DFT results

ordered TiSi₀.₅Ge₀.₅ [Pmmm], P = 5 GPa
functional: DFT (PBEsol)
largest Ti–ligand distance in the first coordination shell: 2.834 Å
volumetric strain: -3.541 %

ZrTiSiGe [Pmmm], +2% uniaxial strain along [001]
functional: r2SCAN meta-GGA
largest Ti–ligand distance in the first coordination shell: 3.078 Å

hafnium zirconium titanium oxide Hf₂ZrTiO₈ [Pm], under biaxial strain of +4.5% in the (010) plane
functional: DFT (PBEsol)
largest Ti–ligand distance in the first coordination shell: 2.320 Å
ε⊥ (normal to the (010) plane): -2.793 %

ordered Zr₀.₅Ti₀.₅O₂ [Pmn2₁], under biaxial strain of -0.5% in the (001) plane
functional: DFT (PBE)
largest Ti–ligand distance in the first coordination shell: 2.046 Å
ε⊥ (normal to the (001) plane): 0.603 %

TiO₂(B) [C2/m], under biaxial strain of +3% in the (001) plane
functional: DFT (PBEsol)
largest Ti–ligand distance in the first coordination shell: 2.157 Å
ε⊥ (normal to the (001) plane): -2.071 %

ordered Zr₀.₄Ti₀.₆N [C2/m], under biaxial strain of -0.75% in the (001) plane
functional: DFT (PBE)
largest Ti–ligand distance in the first coordination shell: 2.214 Å
ε⊥ (normal to the (001) plane): 0.462 %

Ti₃SiO₈ [P2/m], under biaxial strain of -1.2% in the (001) plane
functional: DFT (PBEsol)
largest Ti–ligand distance in the first coordination shell: 2.012 Å
ε⊥ (normal to the (001) plane): 1.378 %

titanium molybdenum selenide TiMoSe₄ [Pmma], P = 3 GPa
functional: PBE+D3(BJ)
largest Ti–ligand distance in the first coordination shell: 2.566 Å
volumetric strain: -4.954 %

MnTiCaSrO₆ [Pmmm], under biaxial strain of +0.75% in the (001) plane
functional: DFT (PBEsol)
largest Ti–ligand distance in the first coordination shell: 1.933 Å
ε⊥ (normal to the (001) plane): -0.488 %

ordered Hf₀.₂₅Ti₀.₇₅O₂ [C222], under biaxial strain of -3% in the (001) plane
functional: DFT (PBEsol)
largest Ti–ligand distance in the first coordination shell: 2.015 Å
ε⊥ (normal to the (001) plane): 3.431 %

C54 TiSi2 [Fddd], -1.5% uniaxial strain along [100]
functional: DFT (PBE)
largest Ti–ligand distance in the first coordination shell: 2.792 Å
mean transverse strain ε_trans: 0.224 %

hafnium titanium nitride HfTi₂N₃ [Immm], ε_[100] = +1.2%, uniaxial
functional: DFT (PBE)
largest Ti–ligand distance in the first coordination shell: 2.221 Å
mean transverse strain ε_trans: -0.279 %

hafnium zirconium titanium nitride Hf₂Zr₂TiN₅ [Immm], under biaxial strain of -2% in the (010) plane
functional: DFT (PBEsol)
largest Ti–ligand distance in the first coordination shell: 2.257 Å
ε⊥ (normal to the (010) plane): 0.848 %

Ti₂ZrHfGe₄Si₄ [C222], ε_[010] = -1.5%, uniaxial
functional: r2SCAN meta-GGA
largest Ti–ligand distance in the first coordination shell: 2.960 Å
mean transverse strain ε_trans: 0.311 %

barium tin titanium oxide Ba₂SnTiO₆ [Amm2], under biaxial strain of -0.5% in the (001) plane
functional: DFT (PBEsol)
largest Ti–ligand distance in the first coordination shell: 1.942 Å
ε⊥ (normal to the (001) plane): 0.311 %

Li4TiO4 [Cmcm], -0.5% uniaxial strain along [001]
functional: DFT (PBE)
largest Ti–ligand distance in the first coordination shell: 1.840 Å
mean transverse strain ε_trans: 0.147 %

Ti-W compound TiW [Cmmm], ε_[001] = +3.6%, uniaxial
functional: DFT (PBE)
largest Ti–ligand distance in the first coordination shell: 2.803 Å
mean transverse strain ε_trans: -1.026 %

TiZrPbCaO₆ [Pm], under biaxial strain of +3% in the (010) plane
functional: DFT (PBEsol)
largest Ti–ligand distance in the first coordination shell: 2.073 Å
ε⊥ (normal to the (010) plane): -2.310 %

ZrTiGeSi3 [C2], -3% biaxial strain in the (001) plane
functional: DFT (PBE)
largest Ti–ligand distance in the first coordination shell: 3.302 Å
ε⊥ (normal to the (001) plane): 1.001 %

zirconium titanium vanadium silicide Zr₂TiVSi₄ [Pmmm], P = 7.5 GPa
functional: DFT (PBE)
largest Ti–ligand distance in the first coordination shell: 2.866 Å
volumetric strain: -5.249 %

TiKOTe [Pmm2], under biaxial strain of -1% in the (010) plane
functional: DFT (PBE)
largest Ti–ligand distance in the first coordination shell: 1.925 Å
ε⊥ (normal to the (010) plane): 0.869 %

Ti3VSi4 [Pm], at 20 GPa
functional: DFT (PBEsol)
largest Ti–ligand distance in the first coordination shell: 2.637 Å
volumetric strain: -9.592 %

Ti3NiSi4 [Pmm2], at 4 GPa
functional: DFT (PBE)
largest Ti–ligand distance in the first coordination shell: 2.965 Å
volumetric strain: -3.003 %

hafnium titanium molybdenum carbide Hf₂TiMoC₄ [C2/m], ε_[010] = -1%, uniaxial
functional: r2SCAN meta-GGA
largest Ti–ligand distance in the first coordination shell: 2.212 Å
mean transverse strain ε_trans: 0.212 %